* Cs4SiCN4 in No. 12: hybrid DFT (HSE06) calculated smallest direct gap 2.291 eV
* CsIS2O in No. 8: DFT (PBEsol) V/N 27.8 Å^3/atom
* yttrium indium zirconium telluride (Y3In3ZrTe8) in No. 166: DFT (r2SCAN) min. optical phonon freq. at Γ (imag. as negative) 34.87 cm⁻¹
* Ti2WIn intermetallic in No. 123, +3% [110] uniaxial strain: DFT (r2SCAN) density of states N(E) averaged over approximately EF ± 0.2 eV 0.591 states/eV per atom, mean magnitude of the group velocity on the Fermi surface 3.543 10⁵ m/s, strain energy Es 9.833 meV per atom, σ (uniaxial, tension positive) 5.984 GPa
* ordered Rb0.5K0.5O in No. 15: SCAN V/N 20.4 Å^3/atom
* Mo5IrAl2 in P-4m2: hybrid DFT (HSE06) density of states N(E) averaged over approximately EF ± 0.2 eV 0.483 states/eV per atom
* HfAuIn intermetallic in No. 216, under biaxial strain of +1% in the (001) plane: MS0 calculated smallest direct gap 0.953 eV
* Mo2O3 in R-3c, +1.5% uniaxial strain along [11-20]: DFT (r2SCAN) V/N 10.5 Å^3/atom
* Fe2PdPt intermetallic in No. 119: DFT (r2SCAN) net spin moment 1.77 μB/atom
* scandium bismuth sulfide (Sc3Bi2S) in No. 71: DFT (r2SCAN) density of states N(E) averaged over approximately EF ± 0.2 eV 0.409 states/eV per atom
* NbInGa in Cmcm: DFT (PBEsol) bulk modulus B0 127 GPa
* strontium scandium oxide (SrSc2O4) in No. 62: DFT (PBEsol) calculated band gap Eg 3.42 eV
* Ta2FeCoNi4 intermetallic in No. 65: DFT-LDA (remark: doubtful: it includes the strain energy of another functional's geometry) alloy formation enthalpy from the I4/mmm parent compounds TaCoNi2 and TaFeNi2 6.991 meV per atom
* NbFePt2 intermetallic in No. 123, same cell size and shape as NbZnPt2: DFT (r2SCAN) density of states N(E) averaged over approximately EF ± 0.2 eV 0.858 states/eV per atom, mean magnitude of the group velocity on the Fermi surface 2.965 10⁵ m/s, spin polarization near EF 3.15 %, largest on-site spin moment 2.959 μ_B
* ordered Ga0.5Al0.25In0.25As0.75Sb0.25 in No. 8: MACE-MPA-0 (machine-learned potential) E_form -0.28 eV per atom
* potassium lithium tungsten oxide (KLiWO4) in No. 82: B3PW91 calculated band gap Eg 7.09 eV
* NaLi5Br2I4 in No. 65: DFT (PBEsol) E_form -1.46 eV per atom
* Sn2Pt2S4TeSe3 in Cm: r²SCAN+D3(BJ) density 6.614 g/cm3, average nearest-neighbor distance 2.484 Å, cell parameter a 11.75 Å, unit-cell edge length b 7.469 Å, c-axis lattice parameter 8.514 Å, β (conventional cell) 131.2 °
* Ba2Cd2P2O in No. 139: DFT (r2SCAN) E_form -1.07 eV per atom
* LaMnSbO6 in No. 149: DFT (r2SCAN) E_form -2.43 eV per atom
* copper zinc germanide (Cu6ZnGe) in No. 187: DFT (PBEsol) (remark: without LO-TO splitting) highest optical phonon frequency at Γ 248 cm⁻¹
* Ba2ScO3F in No. 129: DFT (PBEsol) calculated band gap Eg 3.55 eV
* Cd2OS in No. 156, pressure: 1.5 GPa: optPBE-vdW V/N 21.0 Å^3/atom
* Sn7S2SeTe4 in No. 160: SCAN (remark: doubtful: it includes the strain energy of another functional's geometry) E_form -0.28 eV per atom
* SrMg2In intermetallic in No. 216: LDA (VWN) (remark: doubtful) density of states N(E) averaged over approximately EF ± 0.2 eV 0.447 states/eV per atom, mean magnitude of the group velocity on the Fermi surface 6.890 10⁵ m/s
* ordered BaSe0.5Te0.5 in No. 166: PBEsol+D3 V/N 37.6 Å^3/atom
* K2HSCl in No. 11: PET-MAD-S 1.6 (machine-learned potential) modulus of rigidity (Hill average) 8.50 GPa, Hill Young's modulus EH 21.86 GPa, polycrystalline Poisson's ratio ν (Hill average) 0.286, longitudinal wave speed cL in a polycrystal 3.916 km/s, transverse acoustic velocity vT in polycrystalline form 2.145 km/s, elastic Debye temperature θD 239.2 K
* HgSnSTe in No. 12: DFT (PBEsol) density of states N(E) averaged over approximately EF ± 0.2 eV 0.300 states/eV per atom
* corundum-type Ga2O3, under biaxial strain of +3% in the (10-10) plane: HSEsol calculated band gap Eg 3.92 eV; vs measured: unstrained Ga2O3 (α, corundum, R-3c): band gap 5.1 eV
* cesium indium bismuth hydride (CsInBiH) in No. 156: DFT (PBEsol) (remark: doubtful: the gap is so narrow that the bands may be crossed or inverted) calculated smallest direct gap 0.076 eV
* Ge2SnTeS3 in No. 8: DFT (r2SCAN) (remark: doubtful: it relaxed to a cell whose proportions differ from the given one's by over 8%) modulus of rigidity (Hill average) 11.90 GPa, Hill Young's modulus EH 30.80 GPa, maximum zone-centre phonon frequency ω_max of the modelled cell 288.4 cm⁻¹, polycrystalline Poisson's ratio ν (Hill average) 0.294, longitudinal wave speed cL in a polycrystal 2.990 km/s, transverse acoustic velocity vT in polycrystalline form 1.614 km/s
* indium gallium aluminum phosphide (In2Ga4AlP7) in No. 44, +2% [100] uniaxial strain: hybrid DFT (HSE06) calculated band gap Eg 1.86 eV